DFT results

Ti8N7 [P4332] by r2SCAN -> net moment 0.00 μB/atom
Rb3K3BaHfNb6O21 [P1] by r2SCAN -> volume 13.5 Å³/atom
rhombohedral potassium sodium tantalum oxide K₃NaTa₄O₁₂ [R3m] by r2SCAN -> electronic permittivity by r2SCAN 4.81
orthorhombic intermetallic Gd₂Mn₂Ni₅Cu₃ [Cmcm], transition: Curie by r²SCAN+U linear response -> mean-field Curie temperature by linear response 792 K, Curie-Weiss temperature by linear response -168 K, magnon bandwidth by linear response 154 meV, spin-wave stiffness by linear response 700 meV Å²
rhombohedral intermetallic Li₄ZnGa₂(101̄1) slab [R3m] by r2SCAN -> surface energy 0.68 J/m2
LuBiGa2Mo2O12 [Pc] by r²SCAN+U -> shear modulus 84 GPa, Young's modulus 212 GPa
triclinic Li₃ScTi₄Co₂Ni₃Ge₅ [P1] by r²SCAN's bands fitted to HSE06's (with spin-orbit coupling) -> band gap of the bands used, in HSE06 with spin-orbit coupling, negative for an overlap 1.17 eV
tetragonal Y₂W₃O₁₂ (yttrium tungstate) [P4₂/ncm] by r²SCAN0 -> theoretical least direct gap 6.97 eV, density 5.51 g/cm³, energy above competing phases 38 meV/atom; vs lab value: Y2W3O12 (Pbcn): density 4.4 g/cm³
orthorhombic Ge₃SiO₈ [Pmmm] by r2SCAN -> energy of formation -2.06 eV/atom
Hf7Zr8GeO32 [I-42m] by HSE06 -> density 8.09 g/cm³, energy above competing phases 44 meV/atom
LaAcO2Te [Pmmn], (130) surface by r²SCAN+rVV10 -> ionization energy 3.62 eV
tetragonal La₂O₂Te (lanthanum oxytelluride) [I4/mmm] by r2SCAN -> electronic permittivity by r2SCAN 6.21
rhombohedral CoRu₃Sb₉Te₃(32̄1̄2) slab [R3], no spin by r2SCAN (remark: may be polar) -> surface energy 0.94 J/m2
KSnAsTe [P4/mbm] by HSE06 -> theoretical least direct gap 0.73 eV
rhombohedral TbBO₃ (terbium orthoborate) [R3̄c], temperature: 300 by Boltzmann equation in PET-OMat, on a structure that the potential relaxed and DFT didn't -> mean lattice thermal conductivity at 300 K by the Boltzmann equation in a learned potential 4.93 W/(m K), lattice thermal conductivity in its best direction at 300 K by the Boltzmann equation in a learned potential 5.24 W/(m K), lattice thermal conductivity in its worst direction at 300 K by the Boltzmann equation in a learned potential 4.78 W/(m K), ratio of the best direction's lattice thermal conductivity to the worst's at 300 K by the Boltzmann equation in a learned potential 1.10, mean lattice thermal conductivity with one isotope of each element at 300 K by the Boltzmann equation in a learned potential 5.00 W/(m K), mean width of the phonons, as a share of their frequency, at 300 K by the Boltzmann equation in a learned potential 2.52 %
hexagonal MoSe₂ (molybdenum diselenide) [P6₃/mmc], carriers: holes by PBEsol, with HSE06's band energies -> acoustic phonons' share of the holes' resistance, to the nearest 5% 55 %, holes' density-of-states mass on HSE06's bands 0.80 mₑ